DFT results

With r2SCAN, we obtain for Sc2PdCuGa4 (Amm2) a superconducting Tc (mu* = 0.10) of 0.00 K and a superconducting Tc (mu* = 0.16) of 0.00 K.

With r2SCAN, we obtain for titanium tin carbide MAX phase a superconducting Tc (mu* = 0.10) of 0.00 K and a superconducting Tc (mu* = 0.16) of 0.00 K.

With PBEsol + spin-orbit coupling, we obtain for Mg2Rh4GaSn (P4/mmm) a superconducting Tc (mu* = 0.10) of 0.00 K and a superconducting Tc (mu* = 0.16) of 0.00 K.

With r2SCAN, we obtain for orthorhombic ZrTiN (Pmmn) a superconducting Tc (mu* = 0.10) of 4.9 K and a superconducting Tc (mu* = 0.16) of 2.0 K.

With r2SCAN, we obtain for hexagonal WNiP$_2$ (P6$_3$/mmc) a superconducting Tc (mu* = 0.10) of 0.00 K and a superconducting Tc (mu* = 0.16) of 0.00 K.

Calculations on tetragonal Nb$_3$Au$_2$ (I4/mmm) with PBEsol + spin-orbit coupling yield a superconducting Tc (mu* = 0.10) of 1.6 K and a superconducting Tc (mu* = 0.16) of 0.41 K.

Calculations on orthorhombic CaAu (Cmcm) with r2SCAN yield a superconducting Tc (mu* = 0.10) of 0.14 K and a superconducting Tc (mu* = 0.16) of 0.00 K.

With r2SCAN, we obtain for CaRh2Ge2 (I4/mmm) a superconducting Tc (mu* = 0.10) of 0.00 K and a superconducting Tc (mu* = 0.16) of 0.00 K.